Simulation summary

Formula  Space group  Case  Functional  Result
Ru₃Mn  Pmmn, orthorhombic  -  PET-OMat-S (machine-learned potential)  lowest optical phonon at the zone centre (negative if imaginary) 132.1 cm⁻¹
Au6CuSn12  R-3  (0001) surface, 7.6 Å film  r²SCAN  surface energy 0.42 J/m²
Sc3Ni2Ga  P4/mmm  (110) surface, 11.2 Å film  r²SCAN  work function 3.65 eV
VMgO₃  Cmcm, orthorhombic  point defect C_O (4-fold site), 1 out of 18  r²SCAN  net spin moment of the cell 4 μB; largest spin moment on one atom 0.788 μB